Simulation summary

At the r2SCAN with spin–orbit coupling level, electron transport in trigonal Zn2Cu2Ca3As4 (P-3m1, no. 164) (remark: The undoped crystal's own electrons and holes change the coefficient by 10 μV/K or more up to 10¹⁸ per cm³ at 300 K, up to 10¹⁹ at 600 K and up to 10²⁰ at 900 K, and the second set's often at heavier doping and lower temperature too. Those values, of which some even have their sign reversed, hang on the gap, and on giving electrons and holes the same relaxation time. r2SCAN usually makes a gap too narrow. HSE06 gives these bands a gap of 0.61 eV) shows a Seebeck coefficient at 900 K (doping 1e+18 per cm³) of 22 μV/K, a Seebeck coefficient at 900 K (doping 1e+19 per cm³) of -28 μV/K, a Seebeck coefficient at 900 K (doping 1e+20 per cm³) of -234 μV/K and a Seebeck coefficient at 900 K (doping 1e+21 per cm³) of -145 μV/K.

According to HSE06 with spin–orbit coupling, holes in BiZnO2F (P4mm) has a Seebeck coefficient at 900 K (doping 1e+18 per cm³) of 704 μV/K, a Seebeck coefficient at 900 K (doping 1e+19 per cm³) of 505 μV/K, a Seebeck coefficient at 900 K (doping 1e+20 per cm³) of 307 μV/K and a Seebeck coefficient at 900 K (doping 1e+21 per cm³) of 117 μV/K.

According to HSE06 with spin–orbit coupling, hole carriers in tetragonal Au2CaF12 (P-4m2, no. 115) (remark: The holes are so heavy that they may hop rather than move in bands, which the calculation assumes) has a Seebeck coefficient at 900 K (doping 1e+18 per cm³) of 813 μV/K, a Seebeck coefficient at 900 K (doping 1e+19 per cm³) of 614 μV/K, a Seebeck coefficient at 900 K (doping 1e+20 per cm³) of 416 μV/K and a Seebeck coefficient at 900 K (doping 1e+21 per cm³) of 217 μV/K.

At the HSE06 with spin–orbit coupling level, holes in PdSeO3 (C2/m) shows a Seebeck coefficient at 900 K (doping 1e+18 per cm³) of 756 μV/K, a Seebeck coefficient at 900 K (doping 1e+19 per cm³) of 557 μV/K, a Seebeck coefficient at 900 K (doping 1e+20 per cm³) of 359 μV/K and a Seebeck coefficient at 900 K (doping 1e+21 per cm³) of 167 μV/K.

According to r2SCAN with spin–orbit coupling, electrons in Zn2Ta2O7 (C2/m) has a Seebeck coefficient at 900 K (doping 1e+18 per cm³) of -692 μV/K, a Seebeck coefficient at 900 K (doping 1e+19 per cm³) of -494 μV/K, a Seebeck coefficient at 900 K (doping 1e+20 per cm³) of -298 μV/K and a Seebeck coefficient at 900 K (doping 1e+21 per cm³) of -122 μV/K.

According to HSE06 with spin–orbit coupling, holes in SrNb2O4 (Pbcm) has a Seebeck coefficient at 900 K (doping 1e+18 per cm³) of 586 μV/K, a Seebeck coefficient at 900 K (doping 1e+19 per cm³) of 389 μV/K, a Seebeck coefficient at 900 K (doping 1e+20 per cm³) of 202 μV/K and a Seebeck coefficient at 900 K (doping 1e+21 per cm³) of 79 μV/K.

According to HSE06 with spin–orbit coupling, electron transport in monoclinic K3BAs2 (C2/c, no. 15) has a Seebeck coefficient at 900 K (doping 1e+18 per cm³) of -684 μV/K, a Seebeck coefficient at 900 K (doping 1e+19 per cm³) of -486 μV/K, a Seebeck coefficient at 900 K (doping 1e+20 per cm³) of -291 μV/K and a Seebeck coefficient at 900 K (doping 1e+21 per cm³) of -107 μV/K.

At the r2SCAN with spin–orbit coupling level, electron transport in triclinic C16H16N2O10Zn (P1, no. 1) shows a Seebeck coefficient at 900 K (doping 1e+18 per cm³) of -713 μV/K, a Seebeck coefficient at 900 K (doping 1e+19 per cm³) of -515 μV/K, a Seebeck coefficient at 900 K (doping 1e+20 per cm³) of -316 μV/K and a Seebeck coefficient at 900 K (doping 1e+21 per cm³) of -111 μV/K.